the reaction Mo(N(CH3)2)4(g) + 8 H2O(g) → Mo(s) + 8 CO(g) + 20 H2(g) + 2 N2(g) by ωB97M(2) with measured sublimation enthalpies (remark: the same calculation in ωB97M-V missed its lab check) => enthalpy of reaction at 298 K 10.01 eV